PbSiGe$_{2}$ (P3m1, no. 156), (11$\bar{2}$0) plane strained biaxially by -2% | PBEsol | volume: 25.4 Å³ per atom
Cd4SSeTe2 (Pm, no. 6), (001) in-plane biaxial strain of -1.2% | PET-OMAD-S (machine-learned potential) | volume: 29.8 Å³ per atom